Relaxed structures from a DFT study of a free-standing (110) film of 6 cation layers cut from tetragonal (P42/nmc) HfO2; indexed on a 3.6 × 3.6 × 5.2 Å cell, at +3% biaxial strain, bare

They can include metastable forms, forms that only their symmetry keeps from distorting, and reference structures, such as a clean host or a free molecule. Many lattices were held, and may come from another functional. Learned potentials proposed many of the starting structures, and made any amorphous part.

A film (12 Hf and 24 O atoms), relaxed in r2SCAN+rVV10:
36
Lattice="5.1933 0 0 0 5.3118 0 0 0 28.7" pbc="T T F"
O 2.046 4.868 6.993
O 4.557 2.174 7.139
Hf 0.804 3.564 7.806
Hf 3.322 0.892 7.967
O 4.501 4.669 8.618
O 1.79 2.014 8.736
O 1.581 4.34 9.585
O 4.016 1.552 9.909
Hf 0.016 5.236 10.523
Hf 2.451 2.764 10.662
O 3.552 4.446 11.36
O 1.228 1.227 11.583
O 0.982 3.823 11.97
O 3.41 2.104 12.423
Hf 2.654 0.145 12.907
Hf 0.06 2.409 13.178
O 4.567 0.392 13.629
O 1.545 1.435 14.394
O 2.016 4.221 14.413
O 4.476 3.382 14.75
Hf 0.352 5.138 15.402
Hf 2.732 2.647 15.678
O 4.142 1.147 16.185
O 1.119 3.573 16.681
O 1.382 0.868 17.06
O 3.564 3.417 17.425
Hf 5.078 2.025 17.961
Hf 2.213 4.686 18.281
O 3.724 0.719 18.784
O 0.722 3.549 19.142
O 0.822 1.092 19.808
O 3.037 3.957 20.119
Hf 4.423 0.018 20.681
Hf 1.682 2.695 20.849
O 3.217 1.367 21.474
O 0.441 3.977 21.707

A film (12 Hf and 24 O atoms), relaxed in r2SCAN+rVV10:
36
Lattice="5.1933 0 0 0 5.3118 0 0 0 29.1" pbc="T T F"
O 1.702 1.358 7.004
O 4.299 4.014 7.004
Hf 0.452 2.65 7.807
Hf 3.049 5.306 7.807
O 4.145 1.525 8.573
O 1.549 4.18 8.573
O 1.101 2.01 9.735
O 3.698 4.665 9.735
Hf 4.822 0.888 10.532
Hf 2.226 3.544 10.532
O 3.368 2.025 11.353
O 0.773 4.682 11.352
O 0.47 1.68 12.382
O 3.067 4.335 12.382
Hf 1.558 0.183 13.211
Hf 4.154 2.838 13.211
O 3.067 1.338 14.046
O 0.469 3.995 14.045
O 0.767 0.996 15.055
O 3.364 3.651 15.056
Hf 2.231 2.119 15.892
Hf 4.827 4.776 15.891
O 3.688 0.99 16.725
O 1.09 3.646 16.724
O 1.401 1.318 17.745
O 3.997 3.973 17.744
Hf 2.852 0.177 18.567
Hf 0.254 2.832 18.567
O 4.323 1.298 19.366
O 1.725 3.954 19.365
O 2.173 0.812 20.527
O 4.768 3.469 20.526
Hf 3.673 1.938 21.293
Hf 1.076 4.594 21.293
O 4.923 0.646 22.096
O 2.325 3.301 22.096

A film (12 Hf and 24 O atoms), relaxed in r2SCAN+rVV10:
36
Lattice="5.1933 0 0 0 5.3118 0 0 0 29" pbc="T T F"
O 0.361 1.786 7.024
O 3.096 4.462 7.226
Hf 1.599 0.499 7.869
Hf 4.327 3.141 8.019
O 3.013 1.7 8.622
O 0.686 4.247 8.858
O 0.718 1.331 9.628
O 3.672 3.757 9.936
Hf 2.268 2.358 10.488
Hf 5.055 5.078 10.763
O 3.486 1.053 11.372
O 1.44 3.913 11.629
O 0.922 1.178 12.11
O 4.17 4.114 12.515
Hf 2.604 0.106 13.075
Hf 0.435 2.855 13.257
O 2.299 2.044 13.939
O 1.236 4.495 14.263
O 3.817 0.229 14.79
O 4.884 2.683 15.089
Hf 3.019 1.868 15.795
Hf 0.018 4.629 15.956
O 1.56 0.631 16.543
O 3.583 3.507 16.961
O 4.057 0.826 17.421
O 1.043 3.617 17.537
Hf 2.46 4.892 18.291
Hf 4.972 2.354 18.466
O 1.348 1.176 19.113
O 4.034 3.968 19.338
O 1.775 4.29 20.276
O 4.369 1.704 20.359
Hf 0.695 0.53 21.053
Hf 3.294 3.256 21.155
O 1.931 1.82 21.866
O 4.552 4.535 21.976

A film (12 Hf and 24 O atoms), relaxed in r2SCAN+rVV10:
36
Lattice="5.1933 0 0 0 5.3118 0 0 0 29.1" pbc="T T F"
O 3.882 1.748 7.004
O 1.285 4.404 7.004
Hf 2.632 0.456 7.808
Hf 0.036 3.112 7.808
O 1.128 1.576 8.571
O 3.725 4.232 8.571
O 3.287 1.082 9.739
O 0.69 3.738 9.739
Hf 1.769 2.225 10.533
Hf 4.366 4.881 10.533
O 0.668 0.735 11.351
O 3.266 3.391 11.352
O 3.566 0.388 12.38
O 0.97 3.043 12.381
Hf 5.027 1.512 13.211
Hf 2.431 4.169 13.212
O 1.297 0.387 14.047
O 3.894 3.043 14.047
O 4.19 0.728 15.056
O 1.594 3.385 15.057
Hf 3.102 2.225 15.891
Hf 0.505 4.882 15.891
O 1.592 1.069 16.719
O 4.189 3.724 16.719
O 3.902 1.426 17.75
O 1.305 4.082 17.751
Hf 2.405 0.263 18.569
Hf 5.001 2.918 18.568
O 1.324 1.772 19.363
O 3.921 4.428 19.363
O 4.354 2.261 20.527
O 1.758 4.918 20.527
Hf 0.663 1.139 21.292
Hf 3.26 3.795 21.292
O 1.913 2.43 22.096
O 4.51 5.086 22.096
